Si: silicon with 1 Au, 2 C and 2 H added, and 2 Si removed, structure 3dc348 by PBEsol => energy referenced to the starting point -4.00 eV
HfO2: monoclinic HfO2 with 2 F and 1 Ti added, and 1 Hf and 1 O removed, structure abe538 by r2SCAN => energy referenced to the starting point -0.31 eV